C₈H₈N₂Br₂ (space group C2/m, monoclinic) / r²SCAN+rVV10 / 4p orbital population per Br atom (occupied states) 5.0 / barycentre of the filled part of the Br 4p band referenced to the valence band edge Ev -1.10 eV
inverse perovskite InTm₃N / r2SCAN meta-GGA / 5d orbital population per Tm atom (occupied states) 1.9 / Tm 5d-band center vs. EF (occupied states) -2.66 eV / 5s orbital population per In atom (occupied states) 1.1 / In 5s-band center vs. EF (occupied states) -6.34 eV / 5p orbital population per In atom (occupied states) 2.6 / In 5p-band center vs. EF (occupied states) -2.15 eV